DFT results

Compound	System	Method	Remark	Result
the transition state of the gas-phase reaction CoCp(CO)2 + SiF(OSiH3)3 → CoF(CO)2 + Si(OSiH3)3(cyclo[CHCHCHCHCH])	triplet path, step 1 of 2; second reactant: a molecular model of a fluoride; surface modeled: silica	ωB97X-D3(BJ)	another of the model's groups binds in the highest saddle, which may lie too low	magnitude of the imaginary vibrational frequency 64 cm^-1; r(Co–O) for the extra bond linking the two reactants 2.10 angstrom; Co–O Mayer BO (additional inter-reactant bond) 0.28; q_Hirshfeld (first reactant fragment) 0.34 e; fragment spin population of reactant 1 1.96
the transition state of the gas-phase protolysis SiHCl(CH3)2 + HCl → SiHCl2CH3 + CH4	singlet path	ωB97X-D3(BJ)	-	magnitude of the imaginary vibrational frequency 481 cm^-1; r(Si–H) for the extra bond linking the two reactants 1.80 angstrom; Si–H Mayer BO (additional inter-reactant bond) 0.17; q_Hirshfeld (first reactant fragment) 0.23 e
the transition state of the gas-phase protolysis Ni(CH2CHCH2)Cp + HBr → Ni(CH2CHCH2)Br + CpH	singlet path	ωB97X-D3(BJ)	-	magnitude of the imaginary vibrational frequency 686 cm^-1; q_Hirshfeld (first reactant fragment) 0.40 e
the first transition state in the aqueous cleavage of the Ga-O bond of GaF2(H2O)-OGa(OH)2(H2O) (a cluster model of Ga2O3) by HF	3 further explicit waters, etchant at 1 mol/L, a path on which the metal first binds the new group; at this point: Ga-F forms and H transfer	B3LYP-D4/C-PCM	-	magnitude of the imaginary vibrational frequency 56 cm^-1; bond angle between the attacking and departing groups 89 degrees